Calculated properties

Formula & Functional & Remark & N–H bond distance in the adsorbate [Å] \\
\hline
Mo(NH$_{2}$)I$_{4}$ on Mo/N-terminated β-Mo$_{2}$N(001) & rev-vdW-DF2 & some starts fell apart, so it may be short-lived & 1.03 \\